Simulation summary

LAK run on MgGaAlSeS2Te [P1, triclinic] finished: ΔH_mix relative to MgGaAlSe3Te (P1) and MgGaAlS3Te (P1) = 2.574 meV/atom